1. Si(100)(2×1) with 0.5 ML OH and 0.5 ML H paired on each dimer, with OH confined to one side of the row, Cl atom (bonded to Si of the surface) of reacted BCl3 (split into BCl2HO (with OH from the slab, with no bond to the surface) and Cl (on Si)), coverage 0.85 per nm²: r²SCAN+rVV10 (remark: other products may be lower) Cl–Si bond length to the surface 2.10 Å, z coordinate relative to the highest non-hydrogen atom of the slab without adsorbate 0.4 Å